[DFT (r2SCAN)] Ta2IrAl3 [P6_3/mmc], (10-10) surface, 13.3 Å film: density of states within about 0.2 eV of the Fermi level = 0.465 states/eV per atom
[BEEF-vdW] NiSn [P6_3/mmc]: density of states within about 0.4 eV of the Fermi level = 0.478 states/eV per atom
[r2SCAN+SOC] Au4Cu [C2/m], neutral antisite Au on the Cu sublattice, 30-atom cell, Au-rich: formation energy = 0.08 eV
[hybrid DFT (HSE06)] La2Pd4GaAs3 [P-4m2]: density of states within about 0.4 eV of the Fermi level = 0.354 states/eV per atom
[hybrid DFT (HSE06)] LaRhSn5 [P4/mmm], neutral Sn vacancy (12-fold site), 28-atom cell, from the pure elements (remark: doubtful: it includes the strain energy of another functional's geometry): formation energy = 0.26 eV
[mBEEF] TaSnS4 [C2/m], sheet, 2 layers (remark: doubtful): work function = 6.00 eV
[HLE17] SrAuBi [P-6m2], (11-20) surface, 9.5 Å film: density of states within about 0.2 eV of the Fermi level = 0.154 states/eV per atom
[GAM] Cs2NbSeCl5 [I4mm], (100) surface, 10.9 Å film: ionization potential = 6.26 eV
[BEEF-vdW] SrAu10Zn2 [P-1], neutral Zn self-interstitial, 26-atom cell: density of states within about 0.4 eV of the Fermi level = 0.288 states/eV per atom
[PET-MAD-S 1.6 (machine-learned potential)] AuCu3In [Imma]: bulk modulus = 115 GPa
[PET-MAD-S 1.6 (machine-learned potential)] Cd5ZnS2Se4 [Cm], neutral S self-interstitial, 36-atom cell, from the pure elements: formation energy = 0.97 eV
[hybrid DFT (HSE06)] Y2NiGe [P21/m], (010) surface, 4.1 Å film (remark: doubtful: this k-mesh is coarse for a metal): electron affinity = 2.70 eV
[DFT (PBEsol)] Ti5Pt3 [P6_3/mcm], neutral vacant Ti site (8-fold site), 32-atom cell, Ti-rich: formation energy = 1.70 eV
[rVV10] NbCoTe2 [Cmce], isolated sheet, 1 layer: formation energy = -0.20 eV per atom
[PET-OMAD-S (machine-learned potential)] Ti6RuAlC4 [P-6m2], neutral Ru-on-Ti antisite (site 1 of 3), 48-atom cell, from the pure elements: formation energy = 1.22 eV
[DFT (PBEsol)] beta-Cr2N [P-31m], Ti substituting for Cr, 1 in 18: density of states within about 0.4 eV of the Fermi level = 1.023 states/eV per atom
[PET-OMat-S (machine-learned potential)] GaB4As5 [Imm2]: volume = 15.6 Å³ per atom
[hybrid DFT (HSE06)] Ag4Al7 [C2/m], (001) surface, 6.6 Å film: theoretical band gap = 0.00 eV
[DFT (r2SCAN)] InGaZnO4 [R3m], Rh substituting for Zn, 1 in 7: substitution energy = 4.22 eV
[DFT (r2SCAN)] Mg2PbF6 [P-31m], neutral vacant F site, 27-atom cell: mean outward shift of the defect site's first shell of neighbours = 0.145 Å, largest shift of a host atom = 0.396 Å
[hybrid DFT (HSE06)] ScTi3 [P6_3/mmc], Lu replacing Sc, 1 in 6: density of states within about 0.4 eV of the Fermi level = 0.708 states/eV per atom
[MACE-MPA-0+D3(BJ) (machine-learned potential)] Al3BP3As [Pmm2], C replacing As, 1 in 4: substitution energy = 0.70 eV
[DFT-LDA] Ga3Al4P6As [Cm], neutral vacant Al site (site 1 of 4), 28-atom cell (remark: doubtful: the moment doesn't fit the electron count, so bands are partly filled on this k-mesh): theoretical widest gap near the Fermi level = 1.234 eV, theoretical gap between filled and empty levels = 0.000 eV
[MVS] IrBiS [Pca2_1], (100) surface, 9.2 Å film: electron affinity = 4.42 eV